Computed values

r2SCAN+rVV10 run on S-adsorbed Mo(211) (θ = 8.3 S/nm², initially adsorbate-free surface), reaction 1/2 S2(g) → S(surface), 0.97 nm² supercell (remark: this method missed its lab check; a rebuilt layer, which a real surface needn't reach; r2SCAN+rVV10's magnetism here may be an artefact) finished: average reaction energy from zero to this coverage = -3.49 eV, mean energy change of the reaction on going from 6.2 nm⁻² to this coverage = -2.86 eV
RPBE//r2SCAN+rVV10 run on reconstructed α-cristobalite SiO2(101) with NH2, after replacing 4.9 NH2 per nm² by F, reaction NH2(surface) + 1/2 F2(g) → F(surface) + 1/2 N2(g) + H2(g), 1.63 nm² supercell (remark: not checked against measurements; a rebuilt layer, which a real surface needn't reach; the surface is metastable, as it has a lower form) finished: average reaction energy from zero to this coverage = -2.72 eV
r2SCAN+rVV10 run on H-covered ZrN(100) at a coverage of 4.8 H atoms/nm², starting from the clean surface, reaction 1/2 H2(g) → H(surface), 0.84 nm² supercell (remark: not checked against measurements; a rebuilt layer, which a real surface needn't reach) finished: average reaction energy from zero to this coverage = -0.14 eV, mean energy change of the reaction on going from 2.4 nm⁻² to this coverage = -0.06 eV
RPBE//r2SCAN+rVV10 run on rearranged form of bare C54-TiSi2(001), after adsorbing 15.3 S per nm², reaction S(g) → S(surface), 1.57 nm² cell (remark: not checked against measurements; a rebuilt layer, which a real surface needn't reach) finished: average reaction energy from zero to this coverage = -3.90 eV
HSE06//r2SCAN+rVV10 run on pristine rutile SnO2(110) after adsorption of 2.3 HBr/nm², reaction HBr(g) → HBr(surface, split or whole), 1.29 nm² supercell (remark: not checked against measurements; sensitive to the slab's thickness) finished: average reaction energy from zero to this coverage = -2.26 eV, mean energy change of the reaction on going from 1.6 nm⁻² to this coverage = -2.14 eV
(RPA+rSE)@PBEsol//r2SCAN+rVV10 run on Ge(100)-(2×1) with one OH and one H on each dimer, all OH on the same side of the dimer row, after replacing 2.3 OH per nm² by Cl, reaction OH(surface) + HCl(g) → Cl(surface) + H2O(g), 1.28 nm² supercell (remark: r2SCAN+rVV10 missed its lab check on metals) finished: average reaction energy from zero to this coverage = -0.51 eV
rev-vdW-DF2//r2SCAN+rVV10 run on initially bare Rh(100), after adsorbing 3.5 Br per nm², reaction Br(g) → Br(surface), 1.15 nm² cell (remark: r2SCAN+rVV10 missed its lab check) finished: average reaction energy from zero to this coverage = -3.66 eV
rev-vdW-DF2//r2SCAN+rVV10 run on reconstructed fluorinated wurtzite ZnO(10-10) surface bearing F, after replacement of 1.5 O atoms per nm² with 2 F each, reaction O(surface) + F2(g) → 2 F(surface) + 1/2 O2(g), 1.34 nm² supercell (remark: not checked against measurements; a rebuilt layer, which a real surface needn't reach) finished: average reaction energy from zero to this coverage = -3.55 eV
r2SCAN+rVV10 run on I-adsorbed Nb(110) (θ = 9.8 I/nm², initially adsorbate-free surface), reaction I(g) → I(surface), 0.92 nm² supercell (remark: this method missed its lab check; a rebuilt layer, which a real surface needn't reach) finished: average reaction energy from zero to this coverage = -3.24 eV
(RPA+rSE)@PBEsol//r2SCAN+rVV10 run on initially bare α-Al2O3(0001), after replacing 5.1 O per nm² by S, reaction O(surface) + H2S(g) → S(surface) + H2O(g), 1.37 nm² supercell (remark: not checked against measurements; a rebuilt layer, which a real surface needn't reach) finished: average reaction energy from zero to this coverage = 0.81 eV
RPBE//r2SCAN+rVV10 run on hydroxylated monoclinic ZrO2(001), with 7.5 bridging OH per nm², after replacing 5.6 OH per nm² by Br, reaction OH(surface) + 1/2 Br2(g) → Br(surface) + 1/2 O2(g) + 1/2 H2(g), 1.07 nm² cell (remark: not checked against measurements) finished: average reaction energy from zero to this coverage = 1.96 eV
RPBE//r2SCAN+rVV10 run on reconstructed, fluorinated β-Ga2O3(010) surface with both terminal and bridging F, in which 0.7 O per nm² have each been replaced by 2 F, reaction O(surface) + 2 HF(g) → 2 F(surface) + H2O(g), 1.37 nm² supercell (remark: not checked against measurements; a rebuilt layer, which a real surface needn't reach) finished: average reaction energy from zero to this coverage = -1.02 eV
r2SCAN+rVV10 run on initially bare 4H-SiC(11-20) after adsorption of 14.9 H per nm², reaction H(g) → H(surface), 1.07 nm² supercell (remark: this method missed its lab check on metals) finished: average reaction energy from zero to this coverage = -3.64 eV
rev-vdW-DF2//r2SCAN+rVV10 run on pristine rutile GeO2(110) after adsorption of 8.4 HCl/nm², reaction HCl(g) → HCl(surface, split or whole), 1.07 nm² supercell (remark: not checked against measurements; sensitive to the slab's thickness) finished: average reaction energy from zero to this coverage = -0.80 eV, mean energy change of the reaction on going from 5.6 nm⁻² to this coverage = -0.31 eV
r2SCAN+rVV10 run on O-covered InP(110) at a coverage of 12.2 O atoms/nm², starting from the clean surface, reaction 1/2 O2(g) → O(surface), 1.47 nm² supercell (remark: this method missed its lab check on metals; a rebuilt layer, which a real surface needn't reach) finished: average reaction energy from zero to this coverage = -3.13 eV, mean energy change of the reaction on going from 8.2 nm⁻² to this coverage = -3.19 eV
rev-vdW-DF2//r2SCAN+rVV10 run on initially bare Ag(111), after adsorbing 6.9 S per nm², reaction 1/2 S2(g) → S(surface), 0.86 nm² cell (remark: r2SCAN+rVV10 missed its lab check; a rebuilt layer, which a real surface needn't reach) finished: average reaction energy from zero to this coverage = -1.16 eV, mean energy change of the reaction on going from 4.6 nm⁻² to this coverage = -1.09 eV
RPBE//r2SCAN+rVV10 run on Cl-covered In0.5Ga0.5As(110) at a coverage of 11.0 Cl atoms/nm², starting from the clean surface, reaction 1/2 Cl2(g) → Cl(surface), 1.46 nm² supercell (remark: r2SCAN+rVV10 missed its lab check on metals; a rebuilt layer, which a real surface needn't reach; the alloy is an ordered stand-in) finished: average reaction energy from zero to this coverage = -1.28 eV, mean energy change of the reaction on going from 8.2 nm⁻² to this coverage = -1.05 eV
HSE06//r2SCAN+rVV10 run on Si(111)(2×2) + 7.8 I/nm², adsorbed on the bare adatom–rest-atom surface, reaction HI(g) → I(surface) + 1/2 H2(g), 1.53 nm² supercell (remark: r2SCAN+rVV10 missed its lab check on metals; a rebuilt layer, which a real surface needn't reach) finished: average reaction energy from zero to this coverage = -1.38 eV
HSE06//r2SCAN+rVV10 run on fluorinated monoclinic HfO2(001), with 7.6 bridging F per nm², after replacing 1.9 O per nm² by 2 F each, reaction O(surface) + F2(g) → 2 F(surface) + 1/2 O2(g), 1.05 nm² supercell (remark: not checked against measurements; a rebuilt layer, which a real surface needn't reach; the starting surface has a lower form) finished: average reaction energy from zero to this coverage = -4.88 eV
HSE06//r2SCAN+rVV10 run on (111) surface of cubic bixbyite Y2O3, initially clean, following adsorption of 6.2 HCl nm⁻², reaction HCl(g) → HCl(surface, split or whole), 1.94 nm² supercell (remark: not checked against measurements; a rebuilt layer, which a real surface needn't reach) finished: mean energy change of the reaction on going from 4.6 nm⁻² to this coverage = -0.64 eV
RPBE//r2SCAN+rVV10 run on W(110) precovered with 0.5 ML O in threefold hollow sites (2×1), with 3.5 Cl/nm² then adsorbed, reaction Cl(g) → Cl(surface), 1.13 nm² supercell (remark: r2SCAN+rVV10 missed its lab check) finished: average reaction energy from zero to this coverage = -3.10 eV
rev-vdW-DF2//r2SCAN+rVV10 run on H-adsorbed Co(0001) (θ = 9.5 H/nm², initially adsorbate-free surface), reaction 1/2 H2(g) → H(surface), 0.63 nm² supercell (remark: r2SCAN+rVV10 missed its lab check) finished: average reaction energy from zero to this coverage = -0.56 eV, mean energy change of the reaction on going from 6.3 nm⁻² to this coverage = -0.60 eV
rev-vdW-DF2//r2SCAN+rVV10 run on Br-adsorbed Ru(10-10) (θ = 8.7 Br/nm², initially adsorbate-free surface), reaction 1/2 Br2(g) → Br(surface), 0.92 nm² supercell (remark: r2SCAN+rVV10 missed its lab check; r2SCAN+rVV10's magnetism here may be an artefact) finished: average reaction energy from zero to this coverage = -2.16 eV, mean energy change of the reaction on going from 6.5 nm⁻² to this coverage = -1.70 eV
rev-vdW-DF2//r2SCAN+rVV10 run on diamond(111), with one H on each top C atom, after replacing 1.1 H per nm² by Cl, reaction H(surface) + 1/2 Cl2(g) → Cl(surface) + 1/2 H2(g), 0.88 nm² cell (remark: r2SCAN+rVV10 missed its lab check on metals) finished: average reaction energy from zero to this coverage = -0.32 eV